DFT results

| Crystal | Symmetry | System | Method | Remark | Result |
|---|---|---|---|---|---|
| Zn₂SnTe₂Se₂ | P2, monoclinic | - | PET-MAD-S 1.6 (machine-learned potential) | - | mean atomic volume 29 Å³/atom |
| In₃GaSbAs₃ | Amm2, orthorhombic | (100)-plane biaxial strain: +1.2% | HSE06 | - | calculated lowest direct bandgap 0.233 eV; strain energy 3.707 meV atom⁻¹; average of the two in-plane principal stresses (tension taken as positive) 1.769 GPa |
| LaAgSi | I4₁md, tetragonal | in the LaZnSi lattice | r²SCAN | - | lowest q = 0 optical phonon frequency ν_opt (minus sign if imaginary) 80.08 cm^-1 |
| Nb3Mo3Al2 | Pmm2 | - | MACE-MPA-0 (machine-learned potential) | - | compression modulus 176 GPa |
| CsAgTe | P6₃/mmc, hexagonal | - | PBEsol | - | lowest q = 0 optical phonon frequency ν_opt (minus sign if imaginary) 34.59 cm^-1 |
| IrRhZnAl | F4̄3m, cubic | (110)-plane biaxial strain: -0.8% | optB88-vdW | - | mean atomic volume 14 Å³/atom |
| BaPt₃Ag₂ | P6/mmm, hexagonal | - | LDA | - | DOS near EF (about ±0.2 eV) 0.338 states/eV per atom |
| Sr₃Bi₂O₄Te₂ | R3̄m, rhombohedral | - | r²SCAN+D4 | doubtful: it includes the strain energy of another functional's geometry | E_f -1.8 eV/atom |